Calculated properties

Task: estimate the HSE06 result for the Ta_Hf–La_Hf center in monoclinic HfO₂ (remark: the host may rearrange around La_Hf–Ta_Hf(+2)).
Answer: magnetic moment (q = +2) 2 μB

Task: estimate the HSE06 result for As on Si's site next to P on C's site in 4H-SiC (P63mc) (remark: As_Si–P_C(0) can rearrange into a lower defect).
Answer: magnetic moment (q = 0) 0 μB